| Crystal | Symmetry | Case | Method | Frequency ω at which the normalized cumulative κ_L reaches 50% [cm⁻¹] | Frequency ω at which the normalized cumulative κ_L reaches 90% [cm⁻¹] |
|---|---|---|---|---|---|
| As1 Cd1 In1 S1 | #160 | temp. 600 K | r2SCAN+rVV10 | 35 | 77 |
| Co1 Nb1 O8 Sr4 | #65 | temp. 600 K | r2SCAN+U | 70 | 365 |